* Sc<sub>8</sub>P<sub>3</sub>Se<sub>4</sub> (space group C2/m): r2SCAN average atomic basin volume of scandium from Bader analysis 13.1 Å3, average atomic basin volume of phosphorus from Bader analysis 29.0 Å3, average atomic basin volume of selenium from Bader analysis 28.4 Å3
* K<sub>2</sub>CdI<sub>2</sub>F<sub>2</sub> (space group I4/mmm): r2SCAN+rVV10 conduction-band density-of-states effective mass 0.44 m₀, effective density of states in the conduction band at room temperature 7.4e+18 cm⁻³, energy offset of the second conduction band from the first 2.94 eV, hole eff. mass 2.3 m₀, m<sub>dh</sub>* 4.4 m₀, valence band effective density of states N<sub>v</sub> at room temperature 2.3e+20 cm⁻³
* BaVF5 (space group C2/c): r2SCAN+U shifted to the HSE06 gap n (E ∥ c, λ = 589 nm) 1.44, refractive index for 589 nm light polarised parallel to the b-axis 1.47, refractive index at 589 nm normal to the bc plane 1.50
* AgBiCl<sub>4</sub> (silver bismuth chloride) (space group C2/c): r2SCAN+rVV10 shifted to the HSE06 gap RI (long-wavelength limit) 2.04, high-frequency dielectric constant ε<sub>∞</sub> 4.16, n at 589 nm 2.12, long-wavelength Δn 0.074, optical birefringence at 589 nm 0.096, Abbe number 18
* Tl<sub>2</sub>PbCr<sub>2</sub>O<sub>8</sub> (thallium lead chromium oxide) (space group R-3m): r2SCAN heat of formation -1.6 eV/atom
* Zr<sub>2</sub>MnZn intermetallic (space group P4/mmm): r2SCAN ε<sub>2</sub> at 0.5 eV excluding the intraband (Drude) term 60, ε<sub>2</sub> at 0.75 eV excluding the intraband (Drude) term 38, ε<sub>2</sub> at 1 eV excluding the intraband (Drude) term 29, ε<sub>2</sub> at 1.25 eV excluding the intraband (Drude) term 25, ε<sub>2</sub> at 1.5 eV excluding the intraband (Drude) term 26, ε<sub>2</sub> at 2 eV excluding the intraband (Drude) term 16
* Eu<sub>3</sub>GaO<sub>6</sub> (europium gallium oxide) (space group Cmc2<sub>1</sub>): r2SCAN per-atom electron population of the occupied Ga(4p) states 0.8, DOS-weighted average of E − E<sub>VBM</sub> over occupied Ga 4p states -3.63 eV, per-atom electron population of the occupied O(2p) states 4.8, DOS-weighted average of E − E<sub>VBM</sub> over occupied O 2p states -2.43 eV
* Co<sub>6</sub>GaAl<sub>5</sub> intermetallic (space group Cmmm): r2SCAN compression modulus 176 GPa
* Rh<sub>4</sub>Pb<sub>5</sub> intermetallic (space group Fmmm): r2SCAN ρ 12.6 g/cm^3
* LaBr3 (space group Cmcm): r2SCAN+rVV10 shifted to the HSE06 gap real part of the refractive index for E ∥ a at 589 nm 2.17, refractive index for 589 nm light polarised parallel to the b-axis 2.06, n (E ∥ c, λ = 589 nm) 2.13; vs experiment: LaBr3 (P63/m): refractive index 2.05 (Ce-doped)
* V<sub>3</sub>Rh<sub>2</sub>Ir<sub>3</sub> intermetallic (space group Immm): r2SCAN Drude plasma energy ħΩ_p 4.74 eV, root mean square (RMS) electron velocity on the Fermi surface 3.90 ×10⁵ m/s, ρλ 9.72 ×10⁻¹⁶ Ω m², minimum plasma frequency 4.13 eV, maximum plasma energy ħω_p 5.24 eV, ρλ product along the best axis 8.10 ×10⁻¹⁶ Ω m²
* Ti<sub>6</sub>CoS<sub>2</sub> (titanium cobalt sulfide) (space group P-62m): r2SCAN (remark: metallic, and in good metals electrons carry most of the heat) B/G 1.74, longitudinal sound velocity v<sub>L</sub> 7.27 km s⁻¹, speed of sound (transverse waves) 4.15 km s⁻¹, average elastic wave velocity v<sub>m</sub> 4.61 km s⁻¹, T<sub>Debye</sub> 564 K, theoretical minimum κ<sub>L</sub> 1.5 W/(m K)
* Sr<sub>2</sub>IrZn<sub>6</sub> intermetallic (space group P-3m1): r2SCAN stiffness coefficient c<sub>11</sub> 83.5 GPa, stiffness coefficient c<sub>12</sub> 24.2 GPa, stiffness coefficient c<sub>13</sub> 50.6 GPa, stiffness coefficient c<sub>33</sub> 98.1 GPa, stiffness coefficient c<sub>44</sub> 32.2 GPa, stiffness coefficient c<sub>14</sub> 15.0 GPa
* ZnAuF<sub>5</sub> (zinc gold fluoride) (space group P-1): r2SCAN shifted to the HSE06 gap direct absorption onset at α = 1 μm⁻¹ 4.15 eV, calculated absorption onset energy minus bandgap 0.31 eV, direct absorption onset at α = 10 μm⁻¹ 4.25 eV, α<sub>direct</sub> at λ = 589 nm 0.00 per μm, ideal solar cell efficiency for a 0.5 μm thick absorber with direct absorption only 0.0 %
* Nb8Ge (space group Fmmm): r2SCAN per-atom electron population of the occupied Nb(4d) states 4.2, occupied Nb 4d band center relative to the Fermi level -1.80 eV, per-atom electron population of the occupied Ge(4s) states 1.3, occupied Ge 4s band center relative to the Fermi level -9.34 eV, per-atom electron population of the occupied Ge(4p) states 2.9, occupied Ge 4p band center relative to the Fermi level -3.50 eV
* falottaite (MnC2O4·3H2O): r2SCAN+U+rVV10 per-atom electron population of the occupied O(2p) states 4.9, DOS-weighted average of E − E<sub>VBM</sub> over occupied O 2p states -4.64 eV